Calculated properties

r2SCAN+rVV10 gives a surface Cu atom (bonded to 7 Cu; level with the surface's top heavy atom; one of 12 alike) of bare Cu(110) a shortest Cu–Cu bond of 2.45 angstrom and a Cu-Cu bond length (max) of 2.52 angstrom.